Within Stillinger-Weber (force field), wurtzite CdSe (P6_3mc) (-1.5% uniaxial strain parallel to [11-20]) is found to have a strain energy per atom of 1.610 meV per atom and an applied uniaxial stress (σ > 0 for tension) of -1.247 GPa.
monoclinic In2GaAlP4 (Cm) (in the In2GaAlAs4 lattice) was studied in DFT (PBE), where its hole effective mass (harmonic mean over directions) equals 0.095 m_0.
Within DFT-LDA, hexagonal W2Mo3N5 (P-6m2) (+2.4% uniaxial strain parallel to [0001]) (remark: doubtful) is found to have a total density of states (TDOS) at E_F of 0.588 states/eV per atom.
Within DFT-LDA, wurtzite AlAs (P6_3mc) ((0001) in-plane biaxial strain of -1.5%) is found to have a static dielectric constant ε_0 of 11.3. As measured, unstrained AlAs (zincblende, F-43m) has a static permittivity of 10.
Within MS2, CsCl-type CsI (Pm-3m) (remark: doubtful: the smearing may have much effect on the result) is found to have a G_VRH of 4.62 GPa, a Young's modulus (Voigt–Reuss–Hill average) of 12.25 GPa, a stiffness matrix element C11 of 15.80 GPa, a stiffness matrix element C12 of 9.50 GPa, a Poisson's ratio (Hill) of 0.324 and a polycrystalline longitudinal sound velocity of 2.010 km/s. Measurements on it find a shear modulus of 7.3 GPa (CsCl type), a Young's modulus of 18 GPa (cubic, 293 K, polycrystal average from single-crystal data), a C11 of 24.46 GPa (CsCl type, single crystal, 298 K), a C12 of 6.7 GPa (single crystal, 298 K, adiabatic), a Poisson's ratio of 0.26 (CsCl type) and a longitudinal speed of sound of 2.212 km/s (CsCl structure, polycrystal, derived from elastic constants and density, VRH average).
Within DFT (PBEsol), tetragonal Fe2PtPd9 (P4/mmm) is found to have an average DOS within approximately ±0.4 eV of the Fermi level of 1.077 states/eV per atom, a degree of spin polarisation around E_F of -26.68 % and a largest single-site spin moment (m_max) of 3.230 μ_B.
Within DFT (PBEsol), tetragonal Sr2HfTiO6 (P4/mmm) (under 9 GPa) is found to have a volume per atom of 12.2 A^3/atom.
Within DFT (PBEsol), cubic EuPdCdIn (F-43m) is found to have an enthalpy of formation of -0.39 eV/atom.
tetragonal WCrO6 (P4/mmm) (under biaxial strain of -3% in the (001) plane, other dimensions fixed) was studied in DFT (PBE), where its theoretical energy gap equals 0.00 eV.
Within r2SCAN meta-GGA, tetragonal Mg3Zn3As4 (P-42m) (in the Cd3Zn3As4 lattice) is found to have a nearest-neighbor distance averaged over all atoms of 2.627 Å and a Mg-site bond length averaged over the 8 nearest neighbours of 2.883 Å.
Within DFT (PBE), cubic BaSrTi2O6 (Fm-3m) (-1% uniaxial strain parallel to [001]) is found to have a density of 5.476 g cm⁻³, a nearest-neighbor distance averaged over all atoms of 2.152 Å, a shortest bond length from O to its first coordination sphere of 1.975 Å, a longest O–neighbour distance in the first coordination sphere of 2.000 Å and a ⟨ε_⊥⟩ of 0.260 %.
Within DFT (PBE), hexagonal TaNbN2 (P-6) (-3% uniaxial strain parallel to [0001]) is found to have a lattice parameter a of 5.268 Å, a lattice parameter c of 5.663 Å, a density of 11.05 g cm⁻³, a nearest-neighbor distance averaged over all atoms of 2.086 Å, a shortest bond length from Ta to its first coordination sphere of 2.050 Å and a longest Ta–neighbour distance in the first coordination sphere of 2.150 Å.
monoclinic Li2CoTiO4 (C2/m) was studied in DFT (PBE), where its net spin moment equals 0.38 Bohr magnetons per atom.
Within DFT-LDA, hexagonal Cu2PI (P-6m2) (under 6 GPa) is found to have an average DOS within approximately ±0.4 eV of the Fermi level of 0.328 states/eV per atom.
Within HSE06@PBE, rhombohedral GeSi2N4 (R3m) (under 16 GPa) is found to have a theoretical energy gap of 4.13 eV.
Within DFT (PBE), monoclinic In3AlP3As (Pm) is found to have a lattice parameter a of 6.828 Å, a unit-cell parameter b of 4.169 Å, a lattice parameter c of 7.201 Å, a density of 4.369 g cm⁻³, a nearest-neighbor distance averaged over all atoms of 2.491 Å and a cell angle beta (conventional cell) of 90.10 deg.